{"formula": "amorphous oxide with a metal composition of In:Ga:Zn = 1:3:2", "case": "Ga atom (bonded to 4 O at 1.82 to 1.92 Å), defect-free, quenched sample 1", "xc": "HSE06 on r2SCAN geometries", "remark": "such values missed their lab check; a learned potential made the glass", "quadrupole interaction constant C_Q of the ⁷¹Ga nucleus [MHz]": -16.3}
{"formula": "the gas-phase dissociative electron attachment e⁻ + Nb(NtBu)(NEt2)2 → Nb(NEt2)2⁻ + NtBu", "xc": "PBE0-D3(BJ)//ωB97X-D3(BJ)", "remark": "not checked against measurements; the double hybrid and the other functionals disagree", "0 K thermochemical limit for the reaction [eV]": 5.03}
{"formula": "surface reaction CCCCHO* + O* ⟶ CCCCO* + OH* on the Ru(10-11) slab", "xc": "rev-vdW-DF2", "remark": "this method missed its lab check", "reaction barrier referenced to the separately adsorbed reactants [eV]": 2.03}
{"formula": "pair of neutral C and Ru atoms in vacuum", "case": "lowest electronic state found, positive if the Ru end is positive", "xc": "scalar-relativistic r2SCAN", "dipole moment at R = 1 Å [D]": 2.37, "dipole moment at R = 1.1 Å [D]": 2.76, "dipole moment at R = 1.2 Å [D]": 3.12, "dipole moment at R = 1.3 Å [D]": 3.44, "dipole moment at R = 1.4 Å [D]": 3.70}
{"formula": "non-crystalline InGaZnO4", "case": "O atom (neighbours Zn at 1.95 Å (which has 5 O), In at 2.10 Å (6 O), In at 2.10 Å (5 O); H at 2.25 Å; 2.25 Å from the defect) at an O vacancy holding one H (charge -1; as H on metal; the missing O was bonded to 3 In and 1 Zn; nearest metals Zn at 1.6 Å, In at 1.9 Å, In at 2.4 Å, In at 2.4 Å and Ga at 3.5 Å)", "xc": "LAK ΔSCF on r2SCAN geometries", "remark": "not checked against measurements; a learned potential made the glass; metals trap two of the electrons, and in HSE06 such forms are almost never as stable as charge +1; without the cell's charged background, about 0.2 eV higher per unit of positive charge", "O 1s binding energy relative to the average for oxygen in the defect-free film [eV]": -0.99}
{"formula": "interstitial H near the interface of amorphous ZrO2 on amorphous SiO2", "case": "4.6 Å into the amorphous ZrO2 from interface 1, bonded to 1 O at charge +1, bonded to 3 Zr at charge -1", "xc": "DFT-HSE06", "remark": "one site in one model; its depth differs with its charge; this method missed its lab check", "(+1/-1) charge transition level above the VBM of amorphous ZrO2 [eV]": 3.96, "E_c − E(+1/-1), amorphous ZrO2 [eV]": 1.10, "(+1/-1) charge transition level above the VBM of amorphous SiO2 [eV]": 4.66, "E_c − E(+1/-1), amorphous SiO2 [eV]": 2.81}
{"formula": "Br(ads) on MoSi2(112) (tetragonal, Si termination, Si precoverage 7.3 nm⁻²)", "case": "1.24 nm² cell", "xc": "RPBE//rev-vdW-DF2", "remark": "the same calculation in rev-vdW-DF2 missed its lab check on clean surfaces; the surface itself rearranges; the layer rearranges into a lower form than its reference; the search may have missed a lower arrangement of the layer", "adsorbate binding energy (negative = attractive) [eV]": -2.66, "change in E_ads with respect to the pristine surface (positive = less strongly bound) [eV]": 0.24}
{"formula": "a free-standing (100) film of 6 cation layers cut from rutile (P42/mnm) TiO2", "case": "2×2 cell, with 3 × (O replaced by NH) on each face per 54 Å² cell", "xc": "r2SCAN+rVV10", "remark": "not checked against measurements; sensitive to the arrangement of H", "cation interlayer relaxation Δd_1,2 vs. bulk (counted from the higher-E_vac surface) [%]": -4.2, "cation interlayer relaxation Δd_2,3 vs. bulk (counted from the higher-E_vac surface) [%]": 1.2, "cation interlayer relaxation Δd_3,4 vs. bulk (counted from the higher-E_vac surface) [%]": -0.3, "cation interlayer relaxation Δd_4,5 vs. bulk (counted from the higher-E_vac surface) [%]": 1.3, "cation interlayer relaxation Δd_5,6 vs. bulk (counted from the higher-E_vac surface) [%]": -4.2}
{"formula": "TiN", "sg": "Fm-3m", "case": "Au migration by the vacancy mechanism, on N's site, paired with a vacancy of N", "xc": "DFT-r2SCAN", "remark": "this method missed its lab check", "E_a for diffusion at constant c_v [eV]": 3.47}
{"formula": "gas-phase DEA channel Fe(O2CH) + e⁻ → Fe⁻ + O2CH", "xc": "r2SCAN-D4//ωB97X-D3(BJ)", "remark": "not checked against measurements; a ground state's spin is unsure", "0 K thermochemical limit for the reaction [eV]": 3.35}
{"formula": "Si(111), with one H on each top Si atom", "case": "etch step (*Si)3Si• + CF4(g) → (*Si)3SiF + CF3(g) (the dangling bond taking F from CF4), 1.15 nm² cell", "xc": "r2SCAN+rVV10", "change in zero-point energy from the adsorbed reactant to the transition state [eV]": -0.07, "ZPE(TS) − ZPE(separated reactants) [eV]": -0.06, "change in zero-point energy upon adsorption, before reaction [eV]": 0.01, "vibrational zero-point energy of the separated products relative to that of the separated reactants [eV]": -0.05}
{"formula": "Co(tmeda)(CH3)Cl adsorbed on Al/Co-terminated CoAl(110)", "case": "tmeda: tetramethylethylenediamine", "xc": "rev-vdW-DF2", "remark": "this method missed its lab check; some starts fell apart, so it may be short-lived", "formation energy relative to Co(s), CH4(g), NH3(g), HCl(g) and H2(g) [eV]": 4.61}
{"formula": "gaseous SiCl2(NH2)2⁺", "case": "doublet, cation of: diaminodichlorosilane", "xc": "ωB97X-D3(BJ)", "zero-point energy correction [eV]": 1.537}
{"formula": "the gas-phase dissociation OCH2CF3⁺ (rearranged) → CF3 + HCHO⁺", "case": "parent molecule: 2,2,2-trifluoroethoxyl radical", "xc": "ωB97M-V//ωB97X-D3(BJ)", "remark": "not checked against measurements", "energy of dissociation at 0 K [eV]": 3.86}
{"formula": "NHCHCHNH(ads) → NHCHCHN(ads) + H(ads) on NiAl(110) with mixed Al/Ni termination", "xc": "rev-vdW-DF2", "transition-state N–H bond length for the bond being broken [Å]": 1.46, "magnitude of the imaginary vibrational wavenumber at the saddle point, slab kept rigid [cm-1]": 1077, "net Bader charge of the adsorbate at the transition state [e]": -1.36, "zero-point vibrational energy correction to the forward reaction barrier [eV]": -0.17}
{"formula": "a-In-Zn-O (cation ratio In:Zn = 1:1)", "case": "O atom (bonded to 1 In and 3 Zn; 3.66 Å from the defect) at interstitial H (charge +1; as a hydroxyl; nearest metals Zn at 2.4 Å, In at 2.5 Å, Zn at 2.6 Å, In at 2.6 Å and In at 2.7 Å)", "xc": "LAK on r2SCAN geometries", "remark": "such values missed their lab check; a learned potential made the glass; the sign means little, as η is near 1", "¹⁷O quadrupole coupling C_Q (eQV_zz/h) [MHz]": -2.01}